First-principles data

Calculations on α-Ga2O3 (R-3c) with a 3.12% Mo fraction on the Ga sublattice (1.3×10²¹ cm⁻³) (periodically repeated neutral dopants, lattice constants fixed at the undoped r2SCAN values, no SOC) with r2SCAN (remark: not checked against measurements) yield a ΔE_V on doping (host-core aligned) of -0.033 eV, a spectral weight retained by the valence band edge of 96 %, an atom-projected weight of Mo at the valence band edge E_V of 0.1 %, an energy of the minority-spin valence band edge relative to the majority-spin edge of 0.012 eV, a change in CBM energy due to doping, with the host atom cores as reference of 0.101 eV and a spectral weight retained by the conduction band edge of 97 %.
With r2SCAN on r2SCAN+rVV10 geometries, we obtain for γ-InSe (R3m) with Ge on 3.12% of the In sites (5.3×10²⁰ cm⁻³) (bulk layered crystal, periodic array of neutral dopants, site beside 3 Se and 1 In (in its layer's upper half, along z), at the undoped r2SCAN+rVV10 lattice, site symmetry 3m, no spin-orbit coupling) (remark: not checked against measurements; another form is close in energy, and other methods may prefer it; its carriers are neither clearly free nor bound) a ΔE_V on doping (host-core aligned) of -0.017 eV, a spectral weight retained by the valence band edge of 99 %, an atom-projected weight of Ge at the valence band edge E_V of 0.5 % and an energy of the minority-spin valence band edge relative to the majority-spin edge of 0.011 eV.
Calculations on InGaZnO4 (R3m) with Pb on 25% of the Zn sites (3.1×10²¹ cm⁻³) (crystal with Ga and Zn in separate layers, periodic array of neutral dopants, at the undoped r2SCAN lattice, site symmetry m, no spin-orbit coupling) with LAK on r2SCAN geometries (remark: not checked against measurements; the host is distorted throughout the cell) yield a ΔE_V on doping (host-core aligned) of -0.307 eV, a spectral weight retained by the valence band edge of 79 % and an atom-projected weight of Pb at the valence band edge E_V of 1.0 %.
Calculations on InP (F-43m) with 6.25% of the In atoms replaced by Tl (1.2×10²¹ cm⁻³) (non-SOC calculation, ordered array of charge-neutral dopants, undoped r2SCAN+rVV10 cell parameters) with TASK on r2SCAN geometries (remark: not checked against measurements) yield a ΔE_V on doping (host-core aligned) of 0.032 eV, a spectral weight retained by the valence band edge of 99 %, an atom-projected weight of Tl at the valence band edge E_V of 1.9 %, a change in CBM energy due to doping, with the host atom cores as reference of -0.141 eV, a spectral weight retained by the conduction band edge of 94 % and a Tl-projected weight of the conduction-band edge of 9.8 %.
Calculations on 4H-SiC (P63mc) with Ti on 1.56% of the Si sites (7.6×10²⁰ cm⁻³) (periodic array of neutral dopants, site beside 4 C (quasi-cubic), at the undoped r2SCAN lattice, site symmetry 3m, no spin-orbit coupling) with LAK on r2SCAN geometries (remark: not checked against measurements; another form is close in energy, and other methods may prefer it) yield a ΔE_V on doping (host-core aligned) of -0.046 eV, a spectral weight retained by the valence band edge of 97 %, an atom-projected weight of Ti at the valence band edge E_V of 0.9 %, a change in CBM energy due to doping, with the host atom cores as reference of -0.078 eV, a spectral weight retained by the conduction band edge of 74 % and a Ti-projected weight of the conduction-band edge of 18 %.
With LAK on r2SCAN geometries, we obtain for cubic SrTiO3 (Pm-3m) with F on 4.17% of the O sites (2.1×10²¹ cm⁻³) (periodic array of neutral dopants, at the undoped r2SCAN lattice, no spin-orbit coupling) (remark: not checked against measurements; forms that distort the whole host were lower) a ΔE_V on doping (host-core aligned) of -0.090 eV, a spectral weight retained by the valence band edge of 88 %, an atom-projected weight of F at the valence band edge E_V of 0.1 %, a change in CBM energy due to doping, with the host atom cores as reference of 0.126 eV, a spectral weight retained by the conduction band edge of 97 % and a F-projected weight of the conduction-band edge of 0.0 %.
With TASK on r2SCAN geometries, we obtain for 4H-SiC (P63mc) with Cd on 6.25% of the C sites (3.0×10²¹ cm⁻³) (periodic array of neutral dopants, site beside 4 Si (hexagonal), at the undoped r2SCAN lattice, site symmetry 3m, no spin-orbit coupling) (remark: not checked against measurements; the structure may be peculiar to so small a cell; another form is close in energy, and other methods may prefer it) a ΔE_V on doping (host-core aligned) of -0.266 eV, a spectral weight retained by the valence band edge of 71 % and an atom-projected weight of Cd at the valence band edge E_V of 0.3 %.